CHC adlayer on the Al-terminated γ-TiAl(110) surface, slab cell with a surface area of 1.37 nm²
functional: RPBE//rev-vdW-DF2
remark: not checked against measurements; the surface itself rearranges; at best metastable in rev-vdW-DF2
ΔEf per adsorbate at 11.7 nm^-2 vs. CH4(g) and H2(g), mean: 3.81 eV

atomic Cl adlayer on Si-terminated TaSi2(10-12), slab cell with a surface area of 1.53 nm²
functional: optB88-vdW//rev-vdW-DF2
remark: not checked against measurements
average formation energy per adsorbate at a coverage of 0.7 nm⁻², relative to gas-phase Cl2: -2.20 eV
average formation energy per adsorbate at a coverage of 2.6 nm⁻², relative to gas-phase Cl2: -2.20 eV
average formation energy per adsorbate at a coverage of 3.9 nm⁻², relative to gas-phase Cl2: -2.19 eV
average formation energy per adsorbate at a coverage of 5.2 nm⁻², relative to gas-phase Cl2: -2.19 eV
average formation energy per adsorbate at a coverage of 6.5 nm⁻², relative to gas-phase Cl2: -2.14 eV

OH/Al3Sc(111), Al/Sc-terminated surface, slab cell with a surface area of 1.16 nm²
functional: r²SCAN+rVV10//rev-vdW-DF2
remark: not checked against measurements; the surface itself rearranges; at best metastable in rev-vdW-DF2
ΔEf per adsorbate at 15.5 nm^-2 vs. H2O(g) and H2(g), mean: -1.38 eV

CH adlayer on the Si-terminated PtSi(011) surface (axes b < a < c), slab cell with a surface area of 1.58 nm²
functional: r²SCAN+rVV10//rev-vdW-DF2
remark: not checked against measurements; the surface itself rearranges; lies above a mixture of thinner and denser layers in rev-vdW-DF2; may be too high, as it was run without spin
ΔEf per adsorbate at 2.5 nm^-2 vs. CH4(g) and H2(g), mean: 1.95 eV
ΔEf per adsorbate at 5.1 nm^-2 vs. CH4(g) and H2(g), mean: 1.93 eV

CH3C adlayer on the Si-terminated IrSi(011) surface (axes b < a < c), slab cell with a surface area of 1.57 nm²
functional: RPBE//rev-vdW-DF2
remark: not checked against measurements; the surface itself rearranges
ΔEf per adsorbate at 3.8 nm^-2 vs. CH4(g) and H2(g), mean: 2.86 eV
ΔEf per adsorbate at 5.1 nm^-2 vs. CH4(g) and H2(g), mean: 2.84 eV
ΔEf per adsorbate at 6.4 nm^-2 vs. CH4(g) and H2(g), mean: 2.87 eV
ΔEf per adsorbate at 7.6 nm^-2 vs. CH4(g) and H2(g), mean: 3.14 eV
ΔEf per adsorbate at 8.9 nm^-2 vs. CH4(g) and H2(g), mean: 3.36 eV
ΔEf per adsorbate at 9.5 nm^-2 vs. CH4(g) and H2(g), mean: 3.54 eV

adlayer of acac on Al-terminated RuAl(100), 1.07 nm² cell, acac: acetylacetonate
functional: RPBE//rev-vdW-DF2
remark: not checked against measurements; at best metastable in rev-vdW-DF2
average formation energy per adsorbate at a coverage of 4.7 nm⁻², relative to gas-phase CH4, H2O and H2: 6.03 eV

SiF overlayer on NiSi(010) (mixed Ni/Si termination, b < a < c), slab cell with a surface area of 1.16 nm²
functional: r²SCAN+rVV10//rev-vdW-DF2
remark: not checked against measurements; lies above a mixture of thinner and denser layers in rev-vdW-DF2
average formation energy per adsorbate at a coverage of 3.5 nm⁻², relative to gas-phase HF, SiH4 and H2: -2.23 eV

adlayer of Me-amd on Ru/Si-terminated CsCl-type RuSi(110), 0.97 nm² cell, Me-amd: N,N'-dimethylacetamidinate
functional: rev-vdW-DF2
remark: not checked against measurements
average formation energy per adsorbate at a coverage of 1.0 nm⁻², relative to gas-phase CH4, NH3 and H2: 3.12 eV
average formation energy per adsorbate at a coverage of 2.1 nm⁻², relative to gas-phase CH4, NH3 and H2: 3.13 eV
average formation energy per adsorbate at a coverage of 3.1 nm⁻², relative to gas-phase CH4, NH3 and H2: 3.26 eV
average formation energy per adsorbate at a coverage of 4.1 nm⁻², relative to gas-phase CH4, NH3 and H2: 3.86 eV

overlayer of I atoms on β-Mo2N(001) (mixed Mo/N termination), slab cell with a surface area of 1.08 nm²
functional: r²SCAN+rVV10//rev-vdW-DF2
remark: not checked against measurements
average formation energy per adsorbate at a coverage of 0.9 nm⁻², relative to gas-phase I2: -2.93 eV
average formation energy per adsorbate at a coverage of 1.9 nm⁻², relative to gas-phase I2: -2.93 eV
average formation energy per adsorbate at a coverage of 2.8 nm⁻², relative to gas-phase I2: -2.85 eV
average formation energy per adsorbate at a coverage of 3.7 nm⁻², relative to gas-phase I2: -2.79 eV
average formation energy per adsorbate at a coverage of 4.6 nm⁻², relative to gas-phase I2: -2.74 eV
average formation energy per adsorbate at a coverage of 5.6 nm⁻², relative to gas-phase I2: -2.71 eV

C adlayer on the Si-terminated t-MoSi2(112) surface, slab cell with a surface area of 1.24 nm²
functional: rev-vdW-DF2
remark: not checked against measurements; the surface itself rearranges
ΔEf per adsorbate at 2.4 nm^-2 vs. CH4(g) and H2(g), mean: 2.26 eV
ΔEf per adsorbate at 4.8 nm^-2 vs. CH4(g) and H2(g), mean: 2.30 eV

CN/TiN(100), N/Ti-terminated surface, slab cell with a surface area of 1.07 nm²
functional: RPBE//rev-vdW-DF2
remark: not checked against measurements
average formation energy per adsorbate at a coverage of 0.9 nm⁻², relative to gas-phase CH4, NH3 and H2: 2.74 eV
average formation energy per adsorbate at a coverage of 1.9 nm⁻², relative to gas-phase CH4, NH3 and H2: 2.84 eV
average formation energy per adsorbate at a coverage of 2.8 nm⁻², relative to gas-phase CH4, NH3 and H2: 2.93 eV
average formation energy per adsorbate at a coverage of 3.7 nm⁻², relative to gas-phase CH4, NH3 and H2: 3.04 eV
average formation energy per adsorbate at a coverage of 4.7 nm⁻², relative to gas-phase CH4, NH3 and H2: 3.14 eV
average formation energy per adsorbate at a coverage of 5.6 nm⁻², relative to gas-phase CH4, NH3 and H2: 3.23 eV

adsorbed NH layer on the Si-terminated (021) surface of C49-phase TiSi2 (lattice constants a < c < b), slab cell with a surface area of 1.36 nm²
functional: RPBE//rev-vdW-DF2
remark: not checked against measurements; the surface itself rearranges; lies above a mixture of thinner and denser layers in rev-vdW-DF2
ΔEf per adsorbate at 9.6 nm^-2 vs. NH3(g) and H2(g), mean: -0.06 eV
ΔEf per adsorbate at 11.1 nm^-2 vs. NH3(g) and H2(g), mean: 0.00 eV